DFT results

When Bi4As2Se3 (0001) [P-3m1] is calculated with the study of adsorption in HSE06+D4 (starting from r²SCAN+rVV10's structures), the energy of adsorption of hydrogen from D4-corrected HSE06 is 0.97 eV. When MnSn2O6 [Pbcn] is calculated with DFT-HSE06, the ΔH_f is -1.62 eV per atom. We ran r²SCAN+D4 on Y4N3 (01-18) [R-3m] and found that its surface energy γ is 1.22 J/m². When a neutral Al vacancy in Al5As3Se3 [Pmm2] (Al-rich) is calculated with DFT-r2SCAN, the ΔE_f is 4.12 eV.